r²SCAN predicts that orthorhombic Ti$_{4}$AlSi$_{7}$ (Pmm2) has a net spin moment of 0.00 μB per atom.

r2SCANh gives tetragonal BiCu$_{16}$B$_{15}$Se$_{32}$ (I$\bar{4}$) a net spin moment of 0.00 μB per atom.

HSE gives Bi2P4O13 (C2/c) a formation energy of -2.06 eV per atom.

r²SCAN gives Sr2RuNbO6 (I4/m) a net spin moment of 0.10 μB per atom.

the study of a defect (r2SCAN+rVV10, against HSE06's band edges) predicts that Sn$_\text{Te}$ in orthorhombic ordered CdTe$_{0.75}$Se$_{0.25}$ (Pmm2) has a defect formation energy at mid-gap under the most favorable growth conditions of 1.92 eV.

r²SCAN predicts that a (114)-oriented surface of tetragonal Ni$_{3}$Pt$_{4}$Al (I4/mmm) has a surface energy per unit area of 1.75 J m⁻².

HSEsol gives triclinic CrCu$_{3}$Si$_{8}$P$_{12}$ (P1) a theoretical density of 3.25 g/cm³ and a decomposition energy ΔE$_{d}$ (compound minus competing phases) of 35 meV per atom.

r²SCAN gives monoclinic YPd$_{2}$In$_{2}$ (P2$_{1}$/m) a formation energy of -0.75 eV per atom.

HSE06+D3 predicts that orthorhombic LaScSe$_{3}$ (Pnma) has a net spin moment of 0.00 μB per atom.

HSE06+D3 gives rhombohedral VSe$_{7}$F$_{48}$ (R$\bar{3}$) a calculated E$_{g}$ of 1.21 eV.

HSE gives Ga8ZrGe3Br32 (C2/m) a calculated E$_{g}$ of 0.97 eV.

the study of a molecule's splitting in DFT (r2SCAN, on a path from the gas that only a learned potential relaxed) predicts that a (041)-oriented surface of orthorhombic Mg$_{2}$Pd$_{4}$CdTl (Pbam) (remark: on (041)) has a H$_{2}$ dissociation barrier starting from the gas-phase molecule at the r2SCAN level of 0 eV.

r2SCAN+rVV10 gives ZnMnS2 (P3m1) a largest local moment of 4.09 μ_B, a saturation magnetisation μ_0M_s of 0.00 T and a ferromagnetic stabilization energy relative to the lowest competing magnetic order of -139 meV per magnetic atom.

the study of a defect (r2SCAN, against HSE06's band edges) gives Co$_\text{Al}$ in cubic ordered In$_{0.25}$Al$_{0.75}$As (P$\bar{4}$3m) a defect formation energy at mid-gap under the most favorable growth conditions of 1.01 eV.

r²SCAN predicts that MgZr2In5 (Pbam) has a net spin moment of 0.00 μB per atom.

the study of a defect (r2SCAN+rVV10, against HSE06's band edges) gives P$_\text{i}$ in anti-Ruddlesden–Popper Ca$_{4}$Bi$_{2}$O a defect formation energy at mid-gap under the most favorable growth conditions of 1.70 eV and an interstitial formation energy at mid-gap (elemental reference) of 1.03 eV.

the study of a defect in HSE06 (with r2SCAN+rVV10's lattice and size correction) gives W$_\text{Mg}$ in tetragonal ordered Mg$_{0.5}$Cd$_{0.25}$Zn$_{0.25}$Se (I$\bar{4}$2m) a donor level below the CBM (HSE06) of 0.27 eV and a HSE06 depth of the defect's deepest level from the nearer band edge of 1.16 eV.

a search for hops corrected in HSE06 (with a learned potential, which alone relaxed some or all structures) gives orthorhombic Na$_{2}$PbI$_{4}$ (Cmmm) (ion: I, by: vacancy, directions: 1) (remark: here with no correction for the supercell's size) an I vacancy migration barrier along the lowest-energy path (HSE06) of 0.69 eV.

r²SCAN gives the (210) surface of SrGaAs (Pnma) (remark: on (210), next to As and Ga) a H$_{2}$ dissociated-state energy with the fragments next to each other (r2SCAN meta-GGA) of -0.13 eV.

r²SCAN predicts that orthorhombic Ca$_{2}$LaSi$_{4}$ (Immm) has a fully quasi-harmonic mean linear thermal expansivity at room temperature computed with r2SCAN of 14.0 ×10⁻⁶ K⁻¹ and a fraction of the positive contribution to thermal expansion canceled by modes with negative Grüneisen parameters at room temperature (r2SCAN) of 0.00 %.

HSE predicts that BaNb2O6 (Pbam) has a HSE06 minimum same-k energy spacing from the lowest conduction band to the next near the conduction band minimum (up to 5 eV) of 0.05 eV.

r²SCAN gives trigonal SrAl$_{2}$Ge$_{2}$ (P$\bar{3}$m1) a theoretical density of 4.13 g/cm³, a decomposition energy ΔE$_{d}$ (compound minus competing phases) of -122 meV per atom, an atomization energy per atom of 3.84 eV per atom and a DOS(E$_{F}$) of 0.05 per eV per atom.

r2SCAN+rVV10 gives triclinic InI$_{2}$Br (P1) a net spin moment of 0.00 μB per atom.

r2SCAN+rVV10 gives monoclinic PbBi$_{2}$NiO$_{6}$ (P2$_{1}$/c) a theoretical density of 9.91 g/cm³, a decomposition energy ΔE$_{d}$ (compound minus competing phases) of 52 meV per atom and an atomization energy per atom of 4.21 eV per atom.